DFT results

wurtzite AlN [P6₃mc, #186], Li on the Al site (Li(Al)), charge -1, spin 1/2, about C3v symmetry, nucleus: Al with 4 N at 1.82 to 1.92 Å, 3.77 Å from the atom with the most spin, mean of 6 alike by PBEsol on HSE06 geometries => quadrupole coupling eQVzz/h of ²⁷Al -6.55 MHz, net spin on the atom (in its Voronoi cell) 0.000 electrons
θ-Al₂O₃ [C2/m, #12], complex of Mg on the Al site and Mg on the Al site (Mg(Al)–Mg(Al)), charge 0, spin 1, on the Al site with 6 O at a mean 1.93 Å and the Al site with 6 O at a mean 1.93 Å, about Ci symmetry, nucleus: Al with 6 O at 1.87 to 1.96 Å, 1.96 Å from the atom with the most spin, mean of 2 alike by PBEsol on HSE06 geometries => quadrupole coupling eQVzz/h of ²⁷Al 3.37 MHz, net spin on the atom (in its Voronoi cell) -0.004 electrons